| formula | symmetry | case | functional | remark | result |
|---|---|---|---|---|---|
| MgCd2HgTe4 | Pm | - | DFT-PBEsol | - | direction-averaged hole mass mh (harmonic mean) 0.174 m_0 |
| MoW3S8 | - | sheet | DFT-PBE | doubtful | direction-averaged hole mass mh (harmonic mean) 0.439 m_0 |
| Sr3HfZrO7 | I4mm | cell parameters taken from Sr3HfTiO7 | WC | - | direction-averaged hole mass mh (harmonic mean) 1.299 m_0 |
| h-BN | P63/mmc | at 0.5 GPa | GFN1-xTB (tight binding) | doubtful | direction-averaged hole mass mh (harmonic mean) 1.225 m_0 |
| Li2GeWO6 | P4/m | - | DFT-PBE | doubtful | direction-averaged hole mass mh (harmonic mean) 2.247 m_0 |
| Sr2Bi2O4BrCl | Amm2 | -1.5% (001) biaxial strain | DFT-PBE | - | direction-averaged hole mass mh (harmonic mean) 2.598 m_0; strain energy 3.915 meV per atom; avg. in-plane stress (+ = tension) -1.846 GPa |
| KSrCO3F | P-6m2 | -2% (0001) biaxial strain | GLLB-SC | doubtful | direction-averaged hole mass mh (harmonic mean) 2.768 m_0 |
| SnMgO2 | P2_1/m | - | PBE+D3(BJ) | doubtful | direction-averaged hole mass mh (harmonic mean) 1.171 m_0 |
| LaSc3O6 | P3m1 | - | DFT-r2SCAN | - | direction-averaged hole mass mh (harmonic mean) 1.583 m_0 |
| Cs2MnS2 | Ibam | - | DFT-r2SCAN | doubtful | direction-averaged hole mass mh (harmonic mean) 2.814 m_0 |
| TiSiC2 | P3m1 | +3% (0001) biaxial strain, out-of-plane dimension fixed | DFT-PBEsol | - | direction-averaged hole mass mh (harmonic mean) 4.728 m_0; strain energy 27.16 meV per atom; avg. in-plane stress (+ = tension) 12.00 GPa |
| AsNbO4 | Pna2_1 | uniaxial strain ∥ [001]: +2.4%, transverse dimensions constant | DFT-PBE | - | direction-averaged hole mass mh (harmonic mean) 4.000 m_0 |
| lanthanum scandate (LaScO3) | P3m1 | - | DFT (LDA) | - | direction-averaged hole mass mh (harmonic mean) 1.858 m_0 |
| SnGeSeTe | Pmc2_1 | - | mBJ | - | direction-averaged hole mass mh (harmonic mean) 0.356 m_0 |
| Cu2ClI | P3m1 | - | GFN1-xTB (tight binding) | - | direction-averaged hole mass mh (harmonic mean) 1.161 m_0; Hill shear modulus 14.77 GPa; isotropic Young's modulus in the Voigt–Reuss–Hill (VRH) scheme 40.57 GPa; second-order elastic constant C11 75.84 GPa; second-order elastic constant C12 42.79 GPa |
| Ga3Al2As5 | Imm2 | - | PBE+D3+SOC | - | direction-averaged hole mass mh (harmonic mean) 0.146 m_0 |
| lanthanum tantalate (LaTaO4) | Cmc2_1 | - | DFT-PBE | doubtful | direction-averaged hole mass mh (harmonic mean) 2.774 m_0 |
| TaSbO5 | I4mm | pressure: 5 GPa | optB86b-vdW | doubtful | direction-averaged hole mass mh (harmonic mean) 1.476 m_0 |
| CaMg2PBi | P3m1 | +2.4% biaxial strain in the (11-20) plane | WC | - | direction-averaged hole mass mh (harmonic mean) 0.174 m_0 |
| ZrHfO4 | P-4m2 | pressure: 6 GPa | DFT-PBE | doubtful | direction-averaged hole mass mh (harmonic mean) 1.671 m_0 |
| Ba3HfZr2O9 | Amm2 | on the lattice of Ba3HfTi2O9 | DFT-r2SCAN | doubtful | direction-averaged hole mass mh (harmonic mean) 1.208 m_0 |
| Mg2Cd2SSeTe2 | Pmm2 | +0.5% biaxial strain in the (001) plane | DFT-PBE | - | direction-averaged hole mass mh (harmonic mean) 0.315 m_0; strain energy 0.159 meV per atom; avg. in-plane stress (+ = tension) 0.206 GPa |
| ilmenite NaBiO3 | R-3 | - | GLLB-SC | doubtful | direction-averaged hole mass mh (harmonic mean) 3.909 m_0 |
| LaBiAl2O6 | Fm-3m | cell parameters taken from LaLuAl2O6 | RPBE | doubtful | direction-averaged hole mass mh (harmonic mean) 1.314 m_0 |
| SrAl2TiO6 | R32 | pressure: 2.5 GPa | rSCAN | - | direction-averaged hole mass mh (harmonic mean) 1.319 m_0 |
| Mg5ZnS6 | Cmmm | - | DFT-PBE | - | direction-averaged hole mass mh (harmonic mean) 0.566 m_0; Hill shear modulus 50.76 GPa; isotropic Young's modulus in the Voigt–Reuss–Hill (VRH) scheme 124.6 GPa; ν_VRH 0.228; longitudinal wave velocity of the polycrystalline aggregate 6.953 km/s |
| double perovskite BYNO | - | +1.5% (001) biaxial strain, out-of-plane dimension fixed | DFT-r2SCAN | doubtful | direction-averaged hole mass mh (harmonic mean) 1.485 m_0 |
| CdN2 | I4/mmm | - | DFT-PBEsol | doubtful | direction-averaged hole mass mh (harmonic mean) 6.558 m_0 |
| scandium aluminate (ScAlO3) | C2/m | - | DFT (LDA) | - | direction-averaged hole mass mh (harmonic mean) 2.041 m_0 |
| GeSi3 | P3m1 | -2.4% (0001) biaxial strain | GLLB-SC | - | direction-averaged hole mass mh (harmonic mean) 0.239 m_0 |
| MgCdSn2O6 | Cm | - | DFT-r2SCAN | doubtful | direction-averaged hole mass mh (harmonic mean) 4.413 m_0 |
| BiGe2SbTe5 | P3m1 | - | DFT (LDA) | doubtful: the gap is so narrow that the bands may be inverted | direction-averaged hole mass mh (harmonic mean) 0.028 m_0 |